First-principles data

cubic Laves phase Cr₂Ta, +1.5% (111) biaxial strain by HSE (remark: without LO-TO splitting) -> highest phonon wavenumber at q = 0 (without LO–TO splitting) 405 cm^-1
tetragonal AuIn₃As₄ [No. 121] by GGA-PBEsol (remark: without LO-TO splitting) -> highest phonon wavenumber at q = 0 (without LO–TO splitting) 210 cm^-1
orthorhombic YScN₂ [No. 65] by PET-OMAD-S (machine-learned potential) (remark: without LO-TO splitting) -> highest phonon wavenumber at q = 0 (without LO–TO splitting) 561 cm^-1
Ag5BrI4 [I4/mmm], +1% biaxial strain in the (110) plane by r²SCAN (remark: without LO-TO splitting) -> highest phonon wavenumber at q = 0 (without LO–TO splitting) 114 cm^-1